DFT results

Within r2SCAN meta-GGA, LaSc2Zn (P4/mmm, no. 123) is found to have a DOS within ~0.4 eV of E_F of 1.139 states/eV per atom.

Within HSE06 hybrid DFT, Bi replacing Sb in Zr3Ti3GaSb2 (P-62m, no. 189) (on 1 of 6 sublattice sites) is found to have a DOS within ~0.4 eV of E_F of 0.280 states/eV per atom.